Simulation summary

Task: estimate the PBEsol ΔSCF on r2SCAN+rVV10 geometries result for a surface Co atom (bonded to 7 Si, and to Mg of the adsorbate; 0.6 Å below the adsorbate-free surface's top heavy atom) beside intact adsorbed MgCp2 on clean CoSi2(111) surface with Si–Co–Si trilayer termination (surface coverage 0.91 nm⁻²) (remark: its lab check passed, but had no case like this; partly dissociated, with a bond stretched by over 18%; its calibration, in a metal, may not carry over).
Answer: core-level Co 2p3/2 binding energy (from the Fermi level, calibrated to one measured line) 778.57 eV

Q: What does transition-state theory on HSE06-D3(BJ)//r2SCAN+rVV10 give for the reaction O-H* + Ru(EtCp)2 → O-Ru(EtCp)* + EtCpH (Ru(EtCp)2 = bis(ethylcyclopentadienyl)ruthenium) at a full inhibitor layer of hexamethyldisilazane (bound by SiMe3(NHSiMe3) + H* → SiC3H9* + SiC3H11N; 2.8 per nm²), less one molecule per cell, on amorphous SiO2 with 4.1 OH/nm² (in-plane cell area 1.45 nm², pressure of the gas 10 Pa) (remark: not checked against measurements; one patch of a glass that a learned potential made; the slab has a lower form; with estimated vibrations)?
A: The Arrhenius activation energy of the reaction from the adsorbed state (250 °C) is 2.57 eV, the log10 of the rate constant of the reaction from the adsorbed state in s⁻¹ (250 °C) is -13.7, the log10 of the reverse rate constant in s⁻¹ (250 °C) is 6.0, the Arrhenius activation energy of desorption of the gaseous product (250 °C) is 0.92 eV, the log10 of the rate constant of desorption of the gaseous product in s⁻¹ (250 °C) is 8.9 and the log10 of the reaction probability per collision (250 °C) is -25.1.

Q: What does r2SCAN on r2SCAN+rVV10 geometries give for the reaction Si-O + H2 → Si-H + H-O of one molecule with one Si-O bond in organosilicate glass (SiCOH) in porous form (methyl:Si = 2:3, cell formula Si27C18O45H54) (attack at the Si of one SiO3C1 unit, 1.63 Å bond taken as typical, leaving O shared by 2 Si with a bridging angle of 133°) (remark: not checked against measurements; the glass is a bond-switching model)?
A: The energy of the molecule beside the bond before it reacts (relative to the free gas and the empty glass) is 0.00 eV.

Q: What does HSE give for gold hopping between interstitial positions in monoclinic gallium oxide (path: the lowest for long-range travel along one line, charge +1) (remark: not checked against measurements)?
A: The migration barrier is 0.69 eV, the migration volume (positive if pressure raises the barrier) is 0.2 Å³, the slope of the migration barrier with tensile biaxial strain in the (001) plane is 12 meV/% and the slope of the migration barrier with tensile strain under uniaxial stress along [100] is -24 meV/%.